Formula & Symmetry & Method & Result \\
\hline
CsYCrCl6 & C2 & r²SCAN+U+rVV10 shifted to the HSE06 gap & refractive index at long wavelengths 1.62; electronic permittivity 2.63; refractive index at 589 nm 1.64; birefringence at long wavelengths 0.034; birefringence at 589 nm 0.036; Abbe number 45 \\
Zn2CoF6 & R3, no. 146 & r²SCAN+U shifted to the HSE06 gap & refractive index at long wavelengths 1.51; electronic permittivity 2.28; refractive index at 589 nm 1.52; birefringence at long wavelengths 0.010; birefringence at 589 nm 0.011; Abbe number 67 \\
Sn4OS3 & Pmn2_1, no. 31 & r²SCAN+rVV10 shifted to the HSE06 gap & refractive index at long wavelengths 3.17; electronic permittivity 10.0; refractive index at 589 nm 3.98; birefringence at long wavelengths 0.100; birefringence at 589 nm 0.638; onset of direct absorption at 1 per μm 1.79 eV \\
ZnMnS2 & P3m1, no. 156 & r²SCAN shifted to the HSE06 gap & refractive index at long wavelengths 2.31; electronic permittivity 5.33; refractive index at 589 nm 2.42; birefringence at long wavelengths 0.031; birefringence at 589 nm 0.046; Abbe number 15 \\
Cs3TlO2 & Pmmn & r²SCAN+rVV10 shifted to the HSE06 gap & refractive index at long wavelengths 2.09; electronic permittivity 4.35; refractive index at 589 nm 1.98; birefringence at long wavelengths 0.043; birefringence at 589 nm 0.751; onset of direct absorption at 1 per μm 1.58 eV \\
Cs2CeI2Br4 & I4/mmm & r²SCAN shifted to the HSE06 gap with spin–orbit coupling & refractive index at long wavelengths 1.96; electronic permittivity 3.83; refractive index at 589 nm 2.16; birefringence at long wavelengths 0.100; birefringence at 589 nm 0.217; onset of direct absorption at 1 per μm 2.24 eV \\
Li4TlBiO6 & C2, no. 5 & r²SCAN shifted to the HSE06 gap & refractive index at long wavelengths 2.04; electronic permittivity 4.18; refractive index at 589 nm 2.12; birefringence at long wavelengths 0.032; birefringence at 589 nm 0.029; Abbe number 17 \\
W2MoTe2S4 & P-6m2, no. 187 & r²SCAN+rVV10 shifted to the HSE06 gap & refractive index at long wavelengths 3.69; electronic permittivity 13.6; refractive index at 589 nm 4.22; birefringence at long wavelengths 0.906; birefringence at 589 nm 1.128; onset of direct absorption at 1 per μm 1.20 eV \\
Rb5OsO6 & C2/m, no. 12 & r²SCAN shifted to the HSE06 gap & refractive index at long wavelengths 2.25; electronic permittivity 5.08; refractive index at 589 nm 1.74; birefringence at long wavelengths 0.231; birefringence at 589 nm 0.413; onset of direct absorption at 1 per μm 1.39 eV \\
C9H11FN6O2 & P-1, no. 2 & r²SCAN+rVV10 shifted to the HSE06 gap & refractive index at long wavelengths 1.75; electronic permittivity 3.06; refractive index at 589 nm 1.79; birefringence at long wavelengths 0.489; birefringence at 589 nm 0.551; Abbe number 22 \\
Na2LiCrCl6 & R3, no. 146 & r²SCAN+U shifted to the HSE06 gap & refractive index at long wavelengths 1.76; electronic permittivity 3.08; refractive index at 589 nm 1.80; birefringence at long wavelengths 0.003; birefringence at 589 nm 0.004; Abbe number 26 \\
Sr3Sc2Bi4 & C2/m & r²SCAN+rVV10 shifted to the HSE06 gap & refractive index at long wavelengths 3.47; electronic permittivity 12.0; refractive index at 589 nm 3.69; birefringence at long wavelengths 0.466; birefringence at 589 nm 0.573; onset of direct absorption at 1 per μm 1.01 eV \\
YbAl2Cl8 & I4_1/acd, no. 142 & r²SCAN+rVV10 shifted to the HSE06 gap & refractive index at long wavelengths 1.61; electronic permittivity 2.59; refractive index at 589 nm 1.63; birefringence at long wavelengths 0.006; birefringence at 589 nm 0.007; Abbe number 50 \\
NiRhF6 & R-3 & r²SCAN+U shifted to the HSE06 gap & refractive index at long wavelengths 1.86; electronic permittivity 3.45; refractive index at 589 nm 2.06; birefringence at long wavelengths 0.050; birefringence at 589 nm 0.146; onset of direct absorption at 1 per μm 2.23 eV \\
YbNbO4 & C2/c, no. 15 & r²SCAN shifted to the HSE06 gap & refractive index at long wavelengths 2.00; electronic permittivity 3.99; refractive index at 589 nm 2.02; birefringence at long wavelengths 0.080; birefringence at 589 nm 0.083; Abbe number 54 \\
C12H9CdN3O4 & P-1 & r²SCAN+rVV10 shifted to the HSE06 gap & refractive index at long wavelengths 1.79; electronic permittivity 3.21; refractive index at 589 nm 1.84; birefringence at long wavelengths 0.335; birefringence at 589 nm 0.392; Abbe number 22 \\